DFT results

Task: estimate the r²SCAN result for the 11 non-hydroxyl O atoms (those within 4 Å of the defect) at interstitial H (charge -1; as a hydroxyl; nearest metals Zn at 2.3 Å, Zn at 2.6 Å, Zn at 2.6 Å, In at 2.7 Å and Zn at 2.9 Å) in amorphous InGaZnO4 quenched at 3 K/ps (remark: not checked against measurements; a learned potential made the glass; metals trap two of the electrons, and in HSE06 such forms are almost never as stable as charge +1; includes a lasting rearrangement of the glass; without the cell's charged background, about 0.2 eV higher per unit of positive charge).
Answer: average defect-induced change in the initial-state O 1s binding energy of the same atoms 0.19 eV